{"formula": "Co3Zn2B2", "sg": "Cmmm", "case": "FM spin arrangement", "xc": "HISS", "remark": "doubtful: the cell isn't fully relaxed", "density of states N(E) averaged over approximately E_F ± 0.4 eV [states/eV per atom]": 0.152, "spin polarisation near the Fermi level [%]": 23.55, "largest local spin magnetic moment μ_spin [μ_B]": 1.877}
{"formula": "Fe14CoCd", "sg": "Cmmm", "case": "+2.4% biaxial strain parallel to (001)", "xc": "r2SCAN", "density of states N(E) averaged over approximately E_F ± 0.4 eV [states/eV per atom]": 0.626, "spin polarisation near the Fermi level [%]": -57.49, "largest local spin magnetic moment μ_spin [μ_B]": 2.826, "mean in-plane normal stress in the tension-positive convention [GPa]": 6.605}